Computed values

Task: estimate the PBE+D4 result for the (11-20) hexagonal LaCu2 surface (P6/mmm) (t_film = 6.4 Å).
Answer: work function 3.31 eV

Q: What does vdW-DF-cx give for the (10-10) rhombohedral VMoC2 surface (R-3m) (t_film = 3.5 Å)?
A: The work function is 4.25 eV.

Q: What does DFT-PBE give for a film, in (100) orientation, of TiNiSi2 (thickness t ≈ 8 Å (ordered-cell indices), Nb substitution at the outermost Ti sites)?
A: The work function is 4.37 eV.

Q: What does DFT-PBEsol give for the (110) tetragonal TaO2 surface (I4_1/amd) (t_film = 4.3 Å)?
A: The work function is 3.36 eV.

Q: What does DFT-r2SCAN give for a film, in (001) orientation, of NiFe (parent-cubic {311} orientation, thickness of about 8 Å, with replacement of the outermost iron by ruthenium) (remark: doubtful)?
A: The work function is 4.51 eV.

Q: What does PW91 give for the (001) alpha-WSi2 surface (t_film = 15.7 Å)?
A: The work function is 4.58 eV.
Experiment gives WSi2 (I4/mmm) a work function of 4.62 eV.

Q: What does DFT-r2SCAN give for the (110) tetragonal MoGeSi surface (I4mm) (t_film = 6.9 Å)?
A: The work function is 4.19 eV.

Q: What does DFT-PBE give for the (001) pyrite-type NiS2 surface (t_film = 11.0 Å)?
A: The work function is 5.00 eV.

Task: estimate the DFT-r2SCAN result for the (010) orthorhombic IrPtGe2 surface (Pmn2_1) (t_film = 11.0 Å).
Answer: work function 4.93 eV

Q: What does AM05 give for the (110) cubic BeCo2Si surface (Fm-3m) (t_film = 7.5 Å)?
A: The work function is 5.08 eV.

Task: estimate the DFT-PBE result for a film, in (11-20) orientation, of AlAs (approximately 9 Å thick, with N on the outermost As sites).
Answer: work function 5.78 eV

Q: What does RPBE give for the (11-20) rhombohedral TiNiSi4 surface (R-3m) (t_film = 3.7 Å)?
A: The work function is 3.99 eV.

Q: What does RPBE give for the (110) L10 PdNi surface (t_film = 7.5 Å)?
A: The work function is 4.75 eV.

Task: estimate the DFT-r2SCAN result for the (001) monoclinic TiGeSi surface (C2/c) (t_film = 10.8 Å).
Answer: work function 3.85 eV

Q: What does PBE+rVV10L give for a film, in (001) orientation, of TiSi2 (approximately 7 Å thick, with Al on the outermost Si sites)?
A: The work function is 4.52 eV.

Task: estimate the PBE+D3(BJ) result for a sheet of HfSeTe (P3m1) (3 layers) (remark: doubtful).
Answer: work function 4.74 eV